Computed values

We ran r²SCAN on Cr at the Σ7 (321)[-111] symmetric tilt grain boundary in bcc Mo (Γ = 1/0.93 atoms/nm²) (remark: this method missed its lab check) and found that its E_seg,min (from a bulk Mo substitutional site, negative if bound) is -0.54 eV. We ran RPBE on Au at the coincidence interface of Mo(110) with TiN(001) (one solute atom per 0.84 nm², matched at 12:10 surface cells, rotated by 26.2°, TiN strained by -1.9% and -4.1%) (remark: not checked against measurements; an idealized interface, with no sites tried inside the TiN) and found that its E_seg,min (from a bulk Mo substitutional site, negative if bound) is -1.13 eV.